First-principles data

DD-PBE0 on HSE06 geometries run on diamond cubic silicon (space group Fd-3m), N_Si–Ge_Si, charge 0, spin 1/2, about C3v symmetry, nucleus: Si with 4 Si at 2.35 to 2.36 Å, 7.6 Å from the atom with the most spin, mean of 3 alike (remark: sensitive to the k-mesh; the isotropic part lacks core polarization) finished: ²⁹Si isotropic hyperfine coupling constant = -6.74 MHz, anisotropic HF interaction constant b for ²⁹Si (defined by A∥ = a + 2b) = -0.78 MHz
rev-vdW-DF2//r²SCAN+rVV10 run on F-terminated m-HfO2(-111) (18.3 F nm⁻²), reaction Hf(CH3COO)* + 3 F* → Hf vacancy + HfF3(CH3COO)(g) at a top Hf atom (originally bonded to already come out onto the surface, 6.3 Å from its site, and has 6 F), in a rebuilt form of the surface, 1.31 nm² cell (remark: not checked against measurements; a state may be metastable; the surface has many rebuilt forms, and lower ones may exist; the surface is metastable, as it has a lower form) finished: E_des of the etch product = 2.45 eV
r2SCAN run on Cu self-diffusion in bulk Cu (remark: this method missed its lab check) finished: copper vacancy formation energy = 1.16 eV, energy of formation of a Cu self-interstitial = 3.50 eV
RPBE//r²SCAN+rVV10 run on HfOF2 in the amorphous phase, reaction Hf(hfac)3* + F* + Hhfac(g) → Hf(hfac)4* + HF(g) at a top Hf atom (originally bonded to 6 F), 1.39 nm² cell (remark: not checked against measurements; a state may be metastable; crowded by its periodic images; one site of one small amorphous model) finished: energy change on ligand uptake = 0.40 eV